Crystal  Symmetry  Functional  Remark  Result
CdMn2Ge  I4mm  PET-OMat-S (machine-learned potential)  -  elastic constant C44 32.12 GPa; Hill-averaged Poisson ratio 0.161; longitudinal sound velocity vl (polycrystalline) 3.313 km/s; transverse acoustic velocity vT in polycrystalline form 2.106 km/s; Debye temperature from elastic constants 274.0 K
AcLaLi4KCsAs4  Cm  PBEsol  doubtful  ε(0) 21.1